Computed values

LaO12Pd3Rh4 (Im-3) | HSE06 | calculated bandgap energy: 0.0 eV
Cl4InPu (C2/c) | HSE06 | calculated bandgap energy: 2.8 eV
Al3NiPd12 (P4/mmm) | r2SCAN | calculated bandgap energy: 0.0 eV
titanium niobium phosphate (R3c) | HSE06 | calculated bandgap energy: 4.5 eV
Cl8K2PbU (P2/m) | HSE06 | calculated bandgap energy: 2.8 eV
LaAsO4 (I41/a) | r2SCAN | calculated bandgap energy: 5.0 eV
CaNpCl6 (R-3) | HSE06 | calculated bandgap energy: 3.5 eV
Br8In3MgNa3 (R-3m) | r2SCAN+rVV10 | calculated bandgap energy: 2.4 eV
K2TaTe4Tl (I-4) | HSE06 | calculated bandgap energy: 1.6 eV
ClH2I3Np2 (P3m1) | HSE06 | calculated bandgap energy: 2.6 eV
AcB2O6Tl (C2/c) | HSE06 | calculated bandgap energy: 2.6 eV
BiO6RhSr3 (R-3c) | HSE06 | calculated bandgap energy: 3.0 eV
C8H12CuN4O6V2 (P2_1/c) | HSE06 | calculated bandgap energy: 3.1 eV
AlGa2La3O9 (P-3m1) | HSE06 | calculated bandgap energy: 4.8 eV
Ca2MgO6Te (C2/m) | HSE06 | calculated bandgap energy: 5.0 eV
GeRh5Sc2Si2 (P4/mbm) | r2SCAN | calculated bandgap energy: 0.0 eV